Simulation summary

HSE06 run on alpha-Al2O3 in R-3c, #167, molybdenum dopant on an aluminum site (MoAl), charge 0, spin 3/2, about C3 symmetry, nucleus: Al with 6 O at 1.85 to 2.00 Å, 3.53 Å from the atom with the most spin, mean of 3 alike (remark: the isotropic part lacks core polarization) finished: ²⁷Al principal hyperfine constant Aii (smallest in magnitude) = 4.59 MHz, ²⁷Al principal hyperfine constant Aii (middle in magnitude) = 4.67 MHz, aluminum-27 A-tensor principal value with the largest magnitude = 6.75 MHz
HSE06 run on wurtzite AlN in P63mc, Li on Al's site next to Mg on Al's site, charge -1, spin 1, about Cs symmetry, nucleus: Al with 4 N at 1.84 to 1.90 Å, 3.87 Å from the atom with the most spin, mean of 2 alike (remark: the isotropic part lacks core polarization) finished: ²⁷Al principal hyperfine constant Aii (smallest in magnitude) = -12.2 MHz, ²⁷Al principal hyperfine constant Aii (middle in magnitude) = -13.7 MHz, aluminum-27 A-tensor principal value with the largest magnitude = -14.1 MHz
HSE06 run on 4H-SiC in P63mc, Al on Si's site next to Cl on C's site, 4H polytype, charge -1, spin 1/2, on the hexagonal site of C and the quasi-cubic site of Si, about C1 symmetry, nucleus: Al with 3 C at 1.92 to 1.93 Å and 1 Cl at 2.25 Å, part of the defect, 3.8 Å from the atom with the most spin (remark: the isotropic part lacks core polarization) finished: ²⁷Al principal hyperfine constant Aii (smallest in magnitude) = 0.08 MHz, ²⁷Al principal hyperfine constant Aii (middle in magnitude) = 0.09 MHz, aluminum-27 A-tensor principal value with the largest magnitude = 0.55 MHz
HSE06 run on rutile SnO2 in P42/mnm, Al on Sn's site next to Al on Sn's site, charge -1, spin 1/2, about Cs symmetry, nucleus: Al with 6 O at 1.89 to 2.11 Å, part of the defect, 2.11 Å from the atom with the most spin (remark: the isotropic part lacks core polarization) finished: ²⁷Al principal hyperfine constant Aii (smallest in magnitude) = -11.8 MHz, ²⁷Al principal hyperfine constant Aii (middle in magnitude) = -14.4 MHz, aluminum-27 A-tensor principal value with the largest magnitude = -14.5 MHz